Calculated properties

At the DFT (PBEsol) level, a V(P)^{×} center in rhombohedral InAlPSb (space group R3m) (cell size N_atoms = 28) (remark: doubtful) shows a net spin moment of the cell of 0.218 μB and a largest spin moment on one atom of 0.016 μB.